DFT results

When the reaction SiH4(g) + H* → SiH3* + H2(g) (exchange with a surface group; the molecule's Si atom gives one of its own H atoms to the leaving group, and takes the surface's) at a surface C atom at a step's edge on vicinal 4H-SiC(0001) surface with bilayer steps and H termination (2.62 nm² slab cell) is calculated with r2SCAN+rVV10 (remark: not checked against measurements), the reactant adsorption energy (negative if bound) is -0.19 eV, the reaction energy after desorption of the gaseous product, relative to the separated reactants is 0.38 eV, the reaction energy to the adsorbed product state, referenced to the separated reactants, before desorption is 0.36 eV and the desorption energy E_des (gaseous product) is 0.02 eV.
When the reaction SiH3CH3(g) → SiH3* + CH3* (dissociative adsorption) at the two atoms of one dimer (bare Ge and bare Ge) on otherwise H-saturated Si(001)(2×1) (2.36 nm² slab cell) is calculated with RPBE//r2SCAN+rVV10 (remark: not checked against measurements), the reactant adsorption energy (negative if bound) is 0.19 eV and the reaction energy ΔE, separated reactants → product is -0.96 eV.
We ran rev-vdW-DF2//r2SCAN+rVV10 on the etch step HCl(g) → Cl (on 1 Al) + H (on 3 Al) (HCl breaking its H-Cl bond) on clean Al(111) (lateral cell area of 1.10 nm²) (remark: not checked against measurements) and found that its reactant adsorption energy before reaction (negative means binding) is -0.19 eV and its ΔE_rxn (separated reactants → product) is -1.12 eV.
We ran r2SCAN+rVV10 on the reaction Ge2H6(g) → GeH3* + GeH3* (dissociative adsorption) at the two atoms of one dimer (bare Si and bare Si) on otherwise H-covered Si(001)-2×1, with one P atom just under the site (2.36 nm² cell) (remark: not checked against measurements) and found that its reactant adsorption energy (negative if bound) is -0.42 eV and its reaction energy ΔE, separated reactants → product is -1.70 eV.
When the reaction SnH4(g) + H* → SnH3* + H2(g) (exchange with a surface group; the two bonds swap partners) at a surface Si atom that is rebonded to a step on H-terminated Si(001)-(2×1) with rebonded SB steps (4.73 nm² slab cell) is calculated with HSE06-D3(BJ)//r2SCAN+rVV10 (remark: not checked against measurements), the reactant adsorption energy (negative if bound) is -0.37 eV, the reaction energy after desorption of the gaseous product, relative to the separated reactants is -0.60 eV, the reaction energy to the adsorbed product state, referenced to the separated reactants, before desorption is -0.63 eV and the desorption energy E_des (gaseous product) is 0.04 eV.
When the ligand transfer F* + Si(CH3)4 → CH3* + SiF(CH3)3, which hands CH3 to a top Al atom (originally bonded to 4 F and 2 O) on amorphous AlOF (1.39 nm² cell) is calculated with RPBE//r2SCAN+rVV10 (remark: not checked against measurements; one site of one small amorphous model; the starting site has a lower form), the reactant adsorption energy before reaction (negative means binding) is 0.34 eV and the reaction energy to the adsorbed products, referenced to the separated reactants, excluding desorption is 1.88 eV.
We ran HSE06-D3(BJ)//r2SCAN+rVV10 with a ωB97M-V cluster correction on the reaction Si2H6(g) → Si2H5* + H* (dissociative adsorption) at the two atoms of one dimer (bare Ge and bare Ge) on otherwise H-saturated Ge(001)(2×1) (2.56 nm² slab cell) (remark: not checked against measurements) and found that its reactant adsorption energy (negative if bound) is -0.62 eV and its reaction energy ΔE, separated reactants → product is -1.91 eV.
When the etch step (*N)2SiF2 + Cl2(g) → (*N)SiClF2 + *NCl (Cl2 breaking the Si-N back bond; once the site has reacted with 1 HF; the site also has a dative bond to *NH2) on NH₂/NH-terminated β-Si₃N₄(0001) (6.0 and 6.0 nm⁻², respectively) (lateral cell area of 1.50 nm²) is calculated with HSE06-D3(BJ)//r2SCAN+rVV10 (remark: not checked against measurements), the reactant adsorption energy before reaction (negative means binding) is -0.42 eV and the ΔE_rxn (separated reactants → product) is 0.70 eV.